Q: What does r2SCAN on r2SCAN+rVV10 geometries give for a surface Zr atom (bonded to 6 O, and to F of the adsorbate; 1.1 Å below the adsorbate-free surface's top heavy atom; one of 2 alike) beside intact adsorbed hexafluorobutadiene on pristine (-111) facet of m-ZrO2 (adsorbate coverage of 0.75 per nm²) (remark: at best metastable, as a reacted form is lower)?
A: The net Bader charge of the zirconium atom in the ground state is 2.66 e, the QTAIM charge of Zr in the presence of the core hole, including the hole's charge is 2.69 e and the spread of the Zr 3d5/2 initial-state shifts across like atoms (highest minus lowest) is 0.19 eV.